Relaxed structures from a DFT study of interstitial Ar in HfZrO4 (P21)

They can include metastable forms and reference structures, such as a clean host or a free molecule. Learned potentials proposed many of the starting structures, and made any amorphous part.

A periodic cell (ArHf16O64Zr16, charge +1, net moment 1 μB), relaxed in DD-RSH-CAM with forces of up to 0.21 eV/Å left:
97
Lattice="-0.0046 0 10.5321 10.0993 0 5.2652 -0.0023 10.1551 5.266" pbc="T T T"
O 2.205 0.728 1.882
Zr 1.285 2.534 2.543
Zr 3.869 0.016 2.8
O 2.898 3.356 3.397
O 0.183 1.288 3.82
O 5.23 1.316 3.85
O 0.22 6.357 3.868
O 0.113 3.83 4.238
O 7.977 0.358 4.416
O 2.838 0.853 4.501
O 2.837 5.871 4.556
Hf 3.922 2.575 5.12
Hf 1.225 0.024 5.414
Hf 6.19 0.039 5.464
Hf 1.194 5.094 5.47
O 7.027 2.05 5.897
O 2.275 3.347 6.031
O 2.172 8.378 6.011
O 9.931 1.319 6.402
O 4.73 1.277 6.543
O 4.753 6.457 6.477
O 5.084 3.88 6.679
O 2.164 0.756 7.159
O 2.173 5.835 7.224
O 7.15 5.934 7.16
O 7.16 0.595 7.287
Zr 1.22 2.538 7.735
Zr 6.179 2.486 7.834
Zr 1.18 7.608 7.768
Zr 6.216 7.645 7.758
Zr 3.845 0.013 8.039
Zr 8.996 0.009 8.087
Zr 3.853 5.09 8.095
Zr 8.956 5.158 8.174
O 7.891 3.311 8.518
O 2.89 3.299 8.613
O 7.977 8.196 8.554
O 2.857 8.388 8.626
O 0.145 1.143 8.948
O 5.195 1.28 9.132
O 0.104 6.308 9.116
O 5.211 6.367 9.107
O 0.191 8.895 9.316
O 5.219 8.925 9.344
O 0.182 3.702 9.414
O 5.216 3.828 9.36
O 2.819 0.785 9.788
O 7.871 0.822 9.769
O 2.844 5.843 9.812
O 7.915 5.834 9.845
Hf 3.871 2.549 10.377
Hf 8.896 2.533 10.388
Hf 3.877 7.62 10.379
Hf 8.93 7.646 10.377
Hf 6.225 0.034 10.698
Hf 1.193 5.019 10.743
Hf 6.226 5.107 10.709
O 7.243 8.353 11.243
O 2.275 3.303 11.274
O 7.256 3.338 11.256
O 2.258 8.438 11.26
O 4.871 1.311 11.74
O 9.933 1.271 11.654
O 4.901 6.382 11.727
O 9.916 6.363 11.747
O 4.881 3.855 11.973
O 4.913 8.909 11.972
O 9.935 8.911 11.958
O 9.954 3.812 12.057
O 0.212 4.007 12.314
O 7.242 0.824 12.422
O 7.246 5.823 12.444
O 2.247 5.929 12.402
Zr 6.192 2.581 12.975
Zr 1.194 7.624 12.987
Zr 6.293 7.647 13.002
Zr 3.837 5.132 13.304
Zr 8.903 5.063 13.317
O 7.867 3.245 13.924
O 2.829 8.412 13.894
O 7.92 8.471 13.886
O 5.117 6.445 14.349
O 5.26 3.896 14.634
O 0.19 8.855 14.578
O 5.221 8.928 14.612
O 7.676 6.104 14.956
Hf 8.905 2.099 15.346
Hf 8.907 7.641 15.61
Hf 3.805 7.707 15.603
Hf 6.002 5.364 15.89
Hf 1.205 10.118 15.949
Ar 8.199 4.174 16.418
O 7.335 8.53 16.584
O 9.885 6.361 16.984
O 4.885 8.943 17.216
O 9.999 8.857 17.157
Zr 8.852 9.983 18.406
